{"compound": "Li3PSe4", "space_group": "Pmn21", "method": "DFT-PBEsol", "static dielectric constant ε0": 7.5}
{"compound": "CoCu2Sn4", "space_group": "C2/m", "method": "DFT-r2SCAN", "volume per atom [Å³ per atom]": 18.7}
{"compound": "C8H7BrO2Ru", "space_group": "P-1", "system": "at 4 GPa", "method": "HSEsol", "calculated smallest valence-to-conduction band gap at the same k-point [eV]": 3.636}
{"compound": "O4Rb2U", "space_group": "Cmmm", "method": "DFT-PBEsol", "heat of formation [eV per atom]": -2.64, "measured": "O4Rb2U (I4/mmm): formation enthalpy = -452 kcal/mol (298 K, solution-reaction calorimetry)"}
{"compound": "FeIrSi2Y", "space_group": "I-4m2", "system": "(001)-plane biaxial strain: +2%", "method": "HISS+SOC", "volume per atom [Å³ per atom]": 15.8}
{"compound": "As4Ca3Hg2", "space_group": "C2/m", "system": "at the lattice parameters of Ca3Zn2As4", "method": "DFT-r2SCAN", "ΘD (elastic) [K]": 266.8}
{"compound": "Cr7Sn", "space_group": "I4/mmm", "method": "SOGGA", "remark": "doubtful: it includes the strain energy of another functional's geometry", "heat of formation [eV per atom]": 0.13}
{"compound": "Co5Pt6", "space_group": "Immm", "method": "TM", "net magnetization [μB/atom]": 1.08}
{"compound": "vacancy-ordered double perovskite Rb2SeBr6", "space_group": "Fm-3m", "system": "-1.2% uniaxial strain along [111]", "method": "DFT-HSE06", "a [Å]": 10.72, "density [g cm⁻³]": 3.931, "average nearest-neighbor distance [Å]": 2.832, "minimum first-shell coordination distance d_min of Rb [Å]": 3.770, "longest center-to-vertex distance in the Rb coordination polyhedron [Å]": 3.810, "mean ε_trans [%]": 0.257}
{"compound": "FePt4Rh", "space_group": "Amm2", "method": "DFT (LDA)", "net magnetization [μB/atom]": 0.76}
{"compound": "CoNi7", "space_group": "Fm-3m", "system": "(001)-plane biaxial strain: -0.5%", "method": "MVS", "N(E) within ~0.2 eV of EF [states/eV per atom]": 1.389, "spin polarisation of the electronic states near the Fermi level [%]": -83.81, "maximum local spin moment [μ_B]": 1.945}
{"compound": "V2Se3", "space_group": "P-31c", "method": "DFT-PBEsol", "remark": "doubtful: it relaxed to a cell whose proportions differ from the given one's by over 8%", "net magnetization [μB/atom]": 0.20}
{"compound": "CGePb", "space_group": "I41md", "method": "DFT-PBEsol", "volume per atom [Å³ per atom]": 20.0}
{"compound": "Ba2PdRuZn", "space_group": "Imm2", "method": "DFT-PBEsol", "heat of formation [eV per atom]": -0.10}
{"compound": "IN3", "space_group": "Cmc21", "system": "at 4 GPa", "method": "SOGGA11-X", "calculated smallest valence-to-conduction band gap at the same k-point [eV]": 4.375}
{"compound": "AuCo2Sn4", "space_group": "R-3m", "method": "OFR2", "remark": "doubtful: it includes the strain energy of another functional's geometry", "heat of formation [eV per atom]": -0.11}
{"compound": "LaMoO6Sb", "space_group": "P312", "method": "vdW-DF-cx", "direction-averaged hole mass mh (harmonic mean) [m₀]": 1.749}
{"compound": "CdHgZnTe3", "space_group": "I4mm", "system": "at 1 GPa", "method": "DFT-PBEsol", "volume per atom [Å³ per atom]": 25.2}
{"compound": "BiLaO6PbZr", "space_group": "R3", "method": "DFT-PBEsol", "electron effective mass [m₀]": 0.93}
{"compound": "half-Heusler TiPtGe", "space_group": "F-43m", "system": "+1.2% shear strain between [001] and [110]", "method": "MS2", "calculated band-gap energy [eV]": 1.08}
{"compound": "full-Heusler Fe2SiTi", "system": "at the lattice parameters of TiFe2Ge", "method": "DFT-r2SCAN", "B0 [GPa]": 203}
{"compound": "Ca2LaO6Ta", "space_group": "P21/c", "method": "DFT-PBEsol", "volume per atom [Å³ per atom]": 13.8}
{"compound": "MoNiO4", "space_group": "Cmcm", "system": "FM configuration", "method": "N12", "calculated band-gap energy [eV]": 0.70, "measured": "MoNiO4 (C2/m): band gap = 2.0 eV"}
{"compound": "Li2RbSeTeTl", "space_group": "Pm", "system": "(001)-plane biaxial strain: +3%", "method": "PET-OMat-S (machine-learned potential)", "volume per atom [Å³ per atom]": 30.5}
{"compound": "ScSiSe3", "space_group": "R-3", "method": "GLLB-SC", "direction-averaged hole mass mh (harmonic mean) [m₀]": 2.502}
{"compound": "Al3NiRu2", "space_group": "P4/mmm", "system": "+1.6% [001] uniaxial strain", "method": "DFT-HSE06", "calculated band-gap energy [eV]": 0.00}
{"compound": "Sr4In3Al", "space_group": "Pmm2", "method": "MACE-MPA-0 (machine-learned potential)", "volume per atom [Å³ per atom]": 34.5}
{"compound": "FeO4V", "space_group": "C2/m", "method": "DFT-r2SCAN", "remark": "not the ground state", "heat of formation [eV per atom]": -2.11, "measured": "FeO4V (P-1): formation enthalpy = -277.72 kcal/mol (298 K)"}
{"compound": "RuSe2", "space_group": "P63/mmc", "method": "DFT (LDA)", "remark": "doubtful: it includes the strain energy of another functional's geometry", "energy difference ΔE vs. the pyrite-type (Pa-3) polymorph [meV per atom]": 385.8}
{"compound": "ordered Cd0.25Zn0.75Pt", "space_group": "I4/mmm", "method": "DFT-r2SCAN", "density [g cm⁻³]": 15.11, "average nearest-neighbor distance [Å]": 2.683, "a [Å]": 4.083, "c lattice constant [Å]": 14.36, "average nearest-neighbor distance at the 12-coordinate Cd site [Å]": 2.824}
{"compound": "Pb3S4Sn", "space_group": "C2/m", "system": "ordering with C2/m symmetry, 46% of pairs unlike", "method": "DFT-HSE06", "heat of formation [eV per atom]": -0.49}
{"compound": "BGa4P5", "space_group": "I-4m2", "method": "DFT-r2SCAN", "a [Å]": 3.705, "c lattice constant [Å]": 26.78, "density [g cm⁻³]": 4.017, "average nearest-neighbor distance [Å]": 2.267}